Calculated properties

Compound & Case & Method & Remark & Height above the sheet's mid-plane [Å] \\
\hline
one Sb atom on a free-standing GaSe monolayer missing one Se atom from its upper face & adsorbed from below & r2SCAN+rVV10 & this method missed its lab check & -5.47 \\